Calculated properties

Within r²SCAN on r²SCAN+rVV10 geometries, a C atom (bonded to 2 N, and to Si of the surface) of intact adsorbed 1,3-dimethylimidazol-2-ylidene on dried non-crystalline SiO₂ with strained, surface-exposed Si and free OH at an areal density of 1.4 nm⁻² (adsorbate coverage of 0.69 per nm²) (remark: one small patch, and a learned potential made the glass; the surface is metastable, as it has a lower form) is found to have a Bader charge of C (ground state) of 0.61 e, a Bader charge of C (with the core hole, counting its charge) of -0.24 e and an adsorbate's gain of Bader electrons with the core hole (which overstates the charge transfer) of 0.16.

gaseous Cu(acac) (name: (acetylacetonato)copper) was studied in binary-encounter-Bethe (BEB) theory on Hartree-Fock orbitals with an ωB97M-V threshold (remark: not checked against measurements; its ionization threshold is unsure; Hartree-Fock's electronic state may differ from DFT's), where its total electron-impact ionization cross section at 10 eV equals 0.366 Å², its total electron-impact ionization cross section at 12 eV equals 0.829 Å², its total electron-impact ionization cross section at 15 eV equals 1.81 Å², its total electron-impact ionization cross section at 20 eV equals 4.64 Å², its total electron-impact ionization cross section at 30 eV equals 9.44 Å² and its total electron-impact ionization cross section at 50 eV equals 14.2 Å².